DFT results

r2SCAN gives HfSiO4 (space group I41/amd) an energy of formation of -3.53 eV/atom. When it is measured, the formation enthalpy is -2050.6 kJ/mol (hafnon (zircon structure), 298 K, drop solution calorimetry). HSE06+D3 predicts that C₅N₄ (space group R3c, no. 161) has a computed band gap of 7.66 eV. r2SCAN predicts that scheelite-type YVO₄ (under biaxial strain of -3% in the (100) plane, other dimensions fixed) has a mean distance to the nearest neighbour of 1.807 Å, a shortest distance from V to its first shell of neighbours of 1.707 Å and a longest distance from V to its first shell of neighbours of 1.713 Å. PBEsol predicts that LuScTa₂O₈ (space group C2, no. 5) (fixed YLuTa₂O₈ cell) has a lowest optical phonon at the zone centre (negative if imaginary) of 92.16 cm⁻¹, a mean electronic relative permittivity of 5.054 and a long-wavelength refractive index (mean over directions) of 2.248. r2SCAN predicts that wurtzite BN (-2.4% axial strain in the [112̄0] direction) has a lattice constant a of 2.538 Å, a lattice constant c of 4.216 Å, a density of 3.554 g/cm³, a mean distance to the nearest neighbour of 1.541 Å, a shortest distance from B to its first shell of neighbours of 1.541 Å and a longest distance from B to its first shell of neighbours of 1.578 Å. Experimentally, unstrained BN (wurtzite, P63mc) has a = 2.55 Å (300 K) and a density of 3.49 g/cm³ (calculated from X-ray data). r2SCAN predicts that MgFe₂O₃ (space group Immm, no. 71) has a density of states within about 0.4 eV of the Fermi level of 0.343 states/eV per atom, a spin polarisation near the Fermi level of -99.99 % and a largest spin moment on one atom of 3.587 μB. r2SCAN predicts that Ti₃ZnN₂ (space group P6₃/mmc, no. 194) has a resistivity from phonons at 300 K (in the basal plane) of 48.86 μΩ cm, a resistivity from phonons at 300 K (along c) of 56.29 μΩ cm, an electron-phonon coupling constant λ of 0.410 and an electrons' mean free path at 300 K of 5.468 nm. PET-MAD-S 1.6 (machine-learned potential) predicts that ordered Ga₀.₂Al₀.₈N (space group I4̄, no. 82) (at 5 GPa) has a volume of 10.4 Å³/atom. SG4 predicts that La₂Cu₂GeGa (space group P6̄m2, no. 187) has a density of states within about 0.2 eV of the Fermi level of 0.842 states/eV per atom. r²SCAN+SOC gives TaZr₂Mo₅ (space group I4/mmm, no. 139) a density of states within about 0.2 eV of the Fermi level of 0.860 states/eV per atom. PET-OMat-S (machine-learned potential) gives MoSi2C3 (space group P3m1) a lowest optical phonon at the zone centre (negative if imaginary) of 123.2 cm⁻¹. MACE-MPA-0 (machine-learned potential) predicts that Sr2Sn3O8 (space group C2/m) has an elastic Debye temperature of 368.2 K.